{"compound": "MgO", "system": "Na dopant on a Mg site, charge -1, no free-carrier scattering, 1e20 defects/cm³", "method": "r2SCAN + T-matrix and Boltzmann transport", "remark": "this method missed its lab check on dopants that give free carriers; the defect's scattering is probably a little low", "average inverse relaxation time for phonon-defect scattering at 2 THz [ns⁻¹]": 0.051, "average inverse relaxation time for phonon-defect scattering at 3 THz [ns⁻¹]": 0.29, "average inverse relaxation time for phonon-defect scattering at 4 THz [ns⁻¹]": 0.95, "average inverse relaxation time for phonon-defect scattering at 6 THz [ns⁻¹]": 5.1, "average inverse relaxation time for phonon-defect scattering at 8 THz [ns⁻¹]": 36, "average inverse relaxation time for phonon-defect scattering at 12 THz [ns⁻¹]": 81}
{"compound": "AlAs", "system": "Si dopant on an As site, charge -1, no free-carrier scattering, 1e20 defects/cm³", "method": "r2SCAN + T-matrix and Boltzmann transport", "remark": "this method missed its lab check on dopants that give free carriers; the defect's scattering is probably a little low", "average inverse relaxation time for phonon-defect scattering at 0.5 THz [ns⁻¹]": 0.0073, "average inverse relaxation time for phonon-defect scattering at 1 THz [ns⁻¹]": 0.12, "average inverse relaxation time for phonon-defect scattering at 1.5 THz [ns⁻¹]": 0.63, "average inverse relaxation time for phonon-defect scattering at 2 THz [ns⁻¹]": 2.1, "average inverse relaxation time for phonon-defect scattering at 3 THz [ns⁻¹]": 15, "average inverse relaxation time for phonon-defect scattering at 4 THz [ns⁻¹]": 28}
{"compound": "corundum-type Ga2O3", "system": "F dopant on an O site, charge +1, no free-carrier scattering, 1e20 defects/cm³", "method": "r2SCAN + T-matrix and Boltzmann transport", "remark": "this method missed its lab check on dopants that give free carriers; the defect's scattering is probably a little low", "average inverse relaxation time for phonon-defect scattering at 1.5 THz [ns⁻¹]": 0.29, "average inverse relaxation time for phonon-defect scattering at 2 THz [ns⁻¹]": 1.0, "average inverse relaxation time for phonon-defect scattering at 3 THz [ns⁻¹]": 5.9, "average inverse relaxation time for phonon-defect scattering at 4 THz [ns⁻¹]": 22, "average inverse relaxation time for phonon-defect scattering at 6 THz [ns⁻¹]": 25, "average inverse relaxation time for phonon-defect scattering at 8 THz [ns⁻¹]": 46}
{"compound": "ZnO", "system": "As dopant on an O site, charge -1, no free-carrier scattering, 1e20 defects/cm³", "method": "HSE06 (partly with r2SCAN force constants) + T-matrix and Boltzmann transport", "remark": "the same calculation in r2SCAN missed its lab check on dopants that give free carriers; the defect's scattering is probably a little low", "average inverse relaxation time for phonon-defect scattering at 1.5 THz [ns⁻¹]": 15, "average inverse relaxation time for phonon-defect scattering at 2 THz [ns⁻¹]": 140, "average inverse relaxation time for phonon-defect scattering at 3 THz [ns⁻¹]": 58, "average inverse relaxation time for phonon-defect scattering at 4 THz [ns⁻¹]": 69}
{"compound": "diamond cubic Si", "space_group": "Fd-3m", "system": "interstitial Ni, neutral, 1e20 defects/cm³", "method": "r2SCAN + T-matrix and Boltzmann transport", "remark": "this method missed its lab check; rough, as an atom is too loosely held to be harmonic", "average inverse relaxation time for phonon-defect scattering at 1 THz [ns⁻¹]": 0.20, "average inverse relaxation time for phonon-defect scattering at 1.5 THz [ns⁻¹]": 72, "average inverse relaxation time for phonon-defect scattering at 2 THz [ns⁻¹]": 4.6, "average inverse relaxation time for phonon-defect scattering at 3 THz [ns⁻¹]": 49, "average inverse relaxation time for phonon-defect scattering at 4 THz [ns⁻¹]": 90, "average inverse relaxation time for phonon-defect scattering at 6 THz [ns⁻¹]": 130}
{"compound": "cubic BP", "system": "Mo dopant on a B site, charge +1, 2 unpaired electrons, no free-carrier scattering, 1e20 defects/cm³", "method": "r2SCAN + T-matrix and Boltzmann transport", "remark": "this method missed its lab check on dopants that give free carriers; leaves out scattering by the defect's spin or reorientation", "average inverse relaxation time for phonon-defect scattering at 1.5 THz [ns⁻¹]": 0.59, "average inverse relaxation time for phonon-defect scattering at 2 THz [ns⁻¹]": 2.8, "average inverse relaxation time for phonon-defect scattering at 3 THz [ns⁻¹]": 320, "average inverse relaxation time for phonon-defect scattering at 4 THz [ns⁻¹]": 95, "average inverse relaxation time for phonon-defect scattering at 6 THz [ns⁻¹]": 98, "average inverse relaxation time for phonon-defect scattering at 8 THz [ns⁻¹]": 170}
{"compound": "3C-SiC", "space_group": "F-43m, no. 216", "system": "K dopant on a Si site, charge +1, 2 unpaired electrons, no free-carrier scattering, 1e20 defects/cm³", "method": "r2SCAN + T-matrix and Boltzmann transport", "remark": "this method missed its lab check on dopants that give free carriers; the defect's scattering is probably a little low; leaves out scattering by the defect's spin or reorientation", "average inverse relaxation time for phonon-defect scattering at 2 THz [ns⁻¹]": 0.94, "average inverse relaxation time for phonon-defect scattering at 3 THz [ns⁻¹]": 8.1, "average inverse relaxation time for phonon-defect scattering at 4 THz [ns⁻¹]": 120, "average inverse relaxation time for phonon-defect scattering at 6 THz [ns⁻¹]": 110, "average inverse relaxation time for phonon-defect scattering at 8 THz [ns⁻¹]": 120, "average inverse relaxation time for phonon-defect scattering at 12 THz [ns⁻¹]": 100}
{"compound": "ZnInGaO4", "space_group": "R3m", "system": "Al on Zn's site, ordered model, charge +1, no free-carrier scattering, 1e20 defects/cm³", "method": "HSE06 (partly with r2SCAN force constants) + T-matrix and Boltzmann transport", "remark": "the same calculation in r2SCAN missed its lab check on dopants that give free carriers; the defect's scattering is probably a little low; the real, disordered material conducts heat much less well", "average inverse relaxation time for phonon-defect scattering at 0.5 THz [ns⁻¹]": 0.0080, "average inverse relaxation time for phonon-defect scattering at 1 THz [ns⁻¹]": 0.13, "average inverse relaxation time for phonon-defect scattering at 1.5 THz [ns⁻¹]": 0.77, "average inverse relaxation time for phonon-defect scattering at 2 THz [ns⁻¹]": 3.1, "average inverse relaxation time for phonon-defect scattering at 3 THz [ns⁻¹]": 21, "average inverse relaxation time for phonon-defect scattering at 4 THz [ns⁻¹]": 37}
{"compound": "rutile SnO2", "space_group": "P42/mnm, no. 136", "system": "Ni dopant on a Sn site, neutral, 1e20 defects/cm³", "method": "PBEsol (partly with r2SCAN force constants) + T-matrix and Boltzmann transport", "remark": "the same calculation in r2SCAN missed its lab check", "average inverse relaxation time for phonon-defect scattering at 1.5 THz [ns⁻¹]": 0.78, "average inverse relaxation time for phonon-defect scattering at 2 THz [ns⁻¹]": 2.6, "average inverse relaxation time for phonon-defect scattering at 3 THz [ns⁻¹]": 43, "average inverse relaxation time for phonon-defect scattering at 4 THz [ns⁻¹]": 63, "average inverse relaxation time for phonon-defect scattering at 6 THz [ns⁻¹]": 79, "average inverse relaxation time for phonon-defect scattering at 8 THz [ns⁻¹]": 81}
{"compound": "AlN", "system": "Ti dopant on an Al site, charge +1, no free-carrier scattering, 1e20 defects/cm³", "method": "r2SCAN + T-matrix and Boltzmann transport", "remark": "this method missed its lab check on dopants that give free carriers; the defect's scattering is probably a little low", "average inverse relaxation time for phonon-defect scattering at 2 THz [ns⁻¹]": 0.23, "average inverse relaxation time for phonon-defect scattering at 3 THz [ns⁻¹]": 1.3, "average inverse relaxation time for phonon-defect scattering at 4 THz [ns⁻¹]": 5.2, "average inverse relaxation time for phonon-defect scattering at 6 THz [ns⁻¹]": 71, "average inverse relaxation time for phonon-defect scattering at 8 THz [ns⁻¹]": 54, "average inverse relaxation time for phonon-defect scattering at 12 THz [ns⁻¹]": 36}
{"compound": "GaAs", "system": "As vacancy, charge +1, no free-carrier scattering, 1e20 defects/cm³", "method": "HSE06 (partly with r2SCAN force constants) + T-matrix and Boltzmann transport", "remark": "the same calculation in r2SCAN missed its lab check on dopants that give free carriers; the defect's scattering is probably a little low; a lower structure may have been missed; this charge state may not be the stable one", "average inverse relaxation time for phonon-defect scattering at 0.5 THz [ns⁻¹]": 0.18, "average inverse relaxation time for phonon-defect scattering at 1 THz [ns⁻¹]": 4.4, "average inverse relaxation time for phonon-defect scattering at 1.5 THz [ns⁻¹]": 86, "average inverse relaxation time for phonon-defect scattering at 2 THz [ns⁻¹]": 86, "average inverse relaxation time for phonon-defect scattering at 3 THz [ns⁻¹]": 90, "average inverse relaxation time for phonon-defect scattering at 4 THz [ns⁻¹]": 100}
{"compound": "cubic BAs", "space_group": "F-43m, no. 216", "system": "N dopant on an As site, charge -1, 1 unpaired electron, N relaxed off the site, no free-carrier scattering, 1e20 defects/cm³", "method": "PBEsol (partly with r2SCAN force constants) + T-matrix and Boltzmann transport", "remark": "the same calculation in r2SCAN missed its lab check on dopants that give free carriers; leaves out scattering by the defect's spin or reorientation; from a small supercell, whose images affect the defect strongly", "average inverse relaxation time for phonon-defect scattering at 1.5 THz [ns⁻¹]": 0.57, "average inverse relaxation time for phonon-defect scattering at 2 THz [ns⁻¹]": 1.8, "average inverse relaxation time for phonon-defect scattering at 3 THz [ns⁻¹]": 11, "average inverse relaxation time for phonon-defect scattering at 4 THz [ns⁻¹]": 42, "average inverse relaxation time for phonon-defect scattering at 6 THz [ns⁻¹]": 76, "average inverse relaxation time for phonon-defect scattering at 8 THz [ns⁻¹]": 70}
{"compound": "beta-Si3N4", "system": "As dopant on a Si site, charge +1, no free-carrier scattering, 1e20 defects/cm³", "method": "PBEsol (partly with r2SCAN force constants) + T-matrix and Boltzmann transport", "remark": "the same calculation in r2SCAN missed its lab check on dopants that give free carriers; the defect's scattering is probably a little low; this method makes the pure crystal's conductivity far too high", "average inverse relaxation time for phonon-defect scattering at 2 THz [ns⁻¹]": 0.58, "average inverse relaxation time for phonon-defect scattering at 3 THz [ns⁻¹]": 4.9, "average inverse relaxation time for phonon-defect scattering at 4 THz [ns⁻¹]": 15, "average inverse relaxation time for phonon-defect scattering at 6 THz [ns⁻¹]": 110, "average inverse relaxation time for phonon-defect scattering at 8 THz [ns⁻¹]": 78, "average inverse relaxation time for phonon-defect scattering at 12 THz [ns⁻¹]": 79}
{"compound": "C", "space_group": "Fd-3m, no. 227", "system": "substitutional Y, charge -1, no free-carrier scattering, 1e20 defects/cm³", "method": "PBEsol (partly with r2SCAN force constants) + T-matrix and Boltzmann transport", "remark": "the same calculation in r2SCAN missed its lab check on dopants that give free carriers; from a small supercell, whose images affect the defect strongly", "average inverse relaxation time for phonon-defect scattering at 4 THz [ns⁻¹]": 210, "average inverse relaxation time for phonon-defect scattering at 6 THz [ns⁻¹]": 26, "average inverse relaxation time for phonon-defect scattering at 8 THz [ns⁻¹]": 34, "average inverse relaxation time for phonon-defect scattering at 12 THz [ns⁻¹]": 94, "average inverse relaxation time for phonon-defect scattering at 16 THz [ns⁻¹]": 180, "average inverse relaxation time for phonon-defect scattering at 24 THz [ns⁻¹]": 140}
{"compound": "Ge", "system": "substitutional O, neutral, O relaxed off the site, 1e20 defects/cm³", "method": "r2SCAN + T-matrix and Boltzmann transport", "remark": "this method missed its lab check; rough, as an atom is too loosely held to be harmonic; sensitive to a small gap between the defect's levels", "average inverse relaxation time for phonon-defect scattering at 0.5 THz [ns⁻¹]": 0.28, "average inverse relaxation time for phonon-defect scattering at 1 THz [ns⁻¹]": 7.2, "average inverse relaxation time for phonon-defect scattering at 1.5 THz [ns⁻¹]": 130, "average inverse relaxation time for phonon-defect scattering at 2 THz [ns⁻¹]": 100, "average inverse relaxation time for phonon-defect scattering at 3 THz [ns⁻¹]": 100, "average inverse relaxation time for phonon-defect scattering at 4 THz [ns⁻¹]": 98}
{"compound": "GaSb", "system": "In dopant on a Ga site, neutral, 1e20 defects/cm³", "method": "r2SCAN + T-matrix and Boltzmann transport", "remark": "this method missed its lab check", "average inverse relaxation time for phonon-defect scattering at 0.5 THz [ns⁻¹]": 0.017, "average inverse relaxation time for phonon-defect scattering at 1 THz [ns⁻¹]": 0.73, "average inverse relaxation time for phonon-defect scattering at 1.5 THz [ns⁻¹]": 37, "average inverse relaxation time for phonon-defect scattering at 2 THz [ns⁻¹]": 19, "average inverse relaxation time for phonon-defect scattering at 3 THz [ns⁻¹]": 0.68}
{"compound": "GaN", "system": "Ni interstitial, charge +2, 2 unpaired electrons, no free-carrier scattering, 1e20 defects/cm³", "method": "HSE06 (partly with r2SCAN force constants) + T-matrix and Boltzmann transport", "remark": "the same calculation in r2SCAN missed its lab check on dopants that give free carriers; the defect's scattering is probably a little low; leaves out scattering by the defect's spin or reorientation", "average inverse relaxation time for phonon-defect scattering at 1 THz [ns⁻¹]": 0.059, "average inverse relaxation time for phonon-defect scattering at 1.5 THz [ns⁻¹]": 0.35, "average inverse relaxation time for phonon-defect scattering at 2 THz [ns⁻¹]": 1.3, "average inverse relaxation time for phonon-defect scattering at 3 THz [ns⁻¹]": 14, "average inverse relaxation time for phonon-defect scattering at 4 THz [ns⁻¹]": 130, "average inverse relaxation time for phonon-defect scattering at 6 THz [ns⁻¹]": 94}
{"compound": "wurtzite BeO", "space_group": "P63mc, no. 186", "system": "N dopant on an O site, neutral, 1 unpaired electron, 1e20 defects/cm³", "method": "PBEsol (partly with r2SCAN force constants) + T-matrix and Boltzmann transport", "remark": "the same calculation in r2SCAN missed its lab check; leaves out scattering by the defect's spin or reorientation", "average inverse relaxation time for phonon-defect scattering at 3 THz [ns⁻¹]": 26, "average inverse relaxation time for phonon-defect scattering at 4 THz [ns⁻¹]": 140, "average inverse relaxation time for phonon-defect scattering at 6 THz [ns⁻¹]": 250, "average inverse relaxation time for phonon-defect scattering at 8 THz [ns⁻¹]": 110, "average inverse relaxation time for phonon-defect scattering at 12 THz [ns⁻¹]": 60, "average inverse relaxation time for phonon-defect scattering at 16 THz [ns⁻¹]": 69}
{"compound": "zinc-blende GeSi", "space_group": "F-43m", "system": "O on Ge's site, ordered model, neutral, O relaxed off the site, like an interstitial beside a vacancy, 1e20 defects/cm³", "method": "PBEsol (partly with r2SCAN force constants) + T-matrix and Boltzmann transport", "remark": "the same calculation in r2SCAN missed its lab check; from a small supercell, whose images affect the defect strongly; the real, disordered material conducts heat much less well; sensitive to a small gap between the defect's levels", "average inverse relaxation time for phonon-defect scattering at 0.5 THz [ns⁻¹]": 0.084, "average inverse relaxation time for phonon-defect scattering at 1 THz [ns⁻¹]": 1.5, "average inverse relaxation time for phonon-defect scattering at 1.5 THz [ns⁻¹]": 12, "average inverse relaxation time for phonon-defect scattering at 2 THz [ns⁻¹]": 89, "average inverse relaxation time for phonon-defect scattering at 3 THz [ns⁻¹]": 110, "average inverse relaxation time for phonon-defect scattering at 4 THz [ns⁻¹]": 120}
{"compound": "cubic BN", "system": "C dopant on a B site, neutral, 1 unpaired electron, 1e20 defects/cm³", "method": "HSE06 (partly with r2SCAN force constants) + T-matrix and Boltzmann transport", "remark": "the same calculation in r2SCAN missed its lab check; leaves out scattering by the defect's spin or reorientation", "average inverse relaxation time for phonon-defect scattering at 3 THz [ns⁻¹]": 0.038, "average inverse relaxation time for phonon-defect scattering at 4 THz [ns⁻¹]": 0.13, "average inverse relaxation time for phonon-defect scattering at 6 THz [ns⁻¹]": 0.73, "average inverse relaxation time for phonon-defect scattering at 8 THz [ns⁻¹]": 2.8, "average inverse relaxation time for phonon-defect scattering at 12 THz [ns⁻¹]": 27, "average inverse relaxation time for phonon-defect scattering at 16 THz [ns⁻¹]": 67}
{"compound": "baddeleyite-type HfO2", "system": "Li interstitial, charge +1, no free-carrier scattering, 1e20 defects/cm³", "method": "PBEsol (partly with r2SCAN force constants) + T-matrix and Boltzmann transport", "remark": "the same calculation in r2SCAN missed its lab check on dopants that give free carriers; the defect's scattering is probably a little low; the host's anharmonic force constants fit less well than usual", "average inverse relaxation time for phonon-defect scattering at 1.5 THz [ns⁻¹]": 0.93, "average inverse relaxation time for phonon-defect scattering at 2 THz [ns⁻¹]": 3.2, "average inverse relaxation time for phonon-defect scattering at 3 THz [ns⁻¹]": 31, "average inverse relaxation time for phonon-defect scattering at 4 THz [ns⁻¹]": 36, "average inverse relaxation time for phonon-defect scattering at 6 THz [ns⁻¹]": 64, "average inverse relaxation time for phonon-defect scattering at 8 THz [ns⁻¹]": 84}
{"compound": "α-Al2O3", "space_group": "R-3c", "system": "Ca on Al's site, charge -1, no free-carrier scattering, 1e20 defects/cm³", "method": "HSE06 (partly with r2SCAN force constants) + T-matrix and Boltzmann transport", "remark": "the same calculation in r2SCAN missed its lab check on dopants that give free carriers; the defect's scattering is probably a little low", "average inverse relaxation time for phonon-defect scattering at 2 THz [ns⁻¹]": 0.55, "average inverse relaxation time for phonon-defect scattering at 3 THz [ns⁻¹]": 3.4, "average inverse relaxation time for phonon-defect scattering at 4 THz [ns⁻¹]": 18, "average inverse relaxation time for phonon-defect scattering at 6 THz [ns⁻¹]": 150, "average inverse relaxation time for phonon-defect scattering at 8 THz [ns⁻¹]": 120, "average inverse relaxation time for phonon-defect scattering at 12 THz [ns⁻¹]": 160}
{"compound": "GaP", "system": "O dopant on a P site, charge +1, no free-carrier scattering, 1e20 defects/cm³", "method": "r2SCAN + T-matrix and Boltzmann transport", "remark": "this method missed its lab check on dopants that give free carriers; the defect's scattering is probably a little low", "average inverse relaxation time for phonon-defect scattering at 0.5 THz [ns⁻¹]": 0.053, "average inverse relaxation time for phonon-defect scattering at 1 THz [ns⁻¹]": 1.4, "average inverse relaxation time for phonon-defect scattering at 1.5 THz [ns⁻¹]": 26, "average inverse relaxation time for phonon-defect scattering at 2 THz [ns⁻¹]": 77, "average inverse relaxation time for phonon-defect scattering at 3 THz [ns⁻¹]": 37}
{"compound": "c-In2O3", "system": "Co dopant on an In site, S6-symmetric In site, neutral, 1e20 defects/cm³", "method": "HSE06 (partly with r2SCAN force constants) + T-matrix and Boltzmann transport", "remark": "the same calculation in r2SCAN missed its lab check", "average inverse relaxation time for phonon-defect scattering at 0.5 THz [ns⁻¹]": 0.011, "average inverse relaxation time for phonon-defect scattering at 1 THz [ns⁻¹]": 0.16, "average inverse relaxation time for phonon-defect scattering at 1.5 THz [ns⁻¹]": 0.73, "average inverse relaxation time for phonon-defect scattering at 2 THz [ns⁻¹]": 2.4, "average inverse relaxation time for phonon-defect scattering at 3 THz [ns⁻¹]": 24, "average inverse relaxation time for phonon-defect scattering at 4 THz [ns⁻¹]": 33}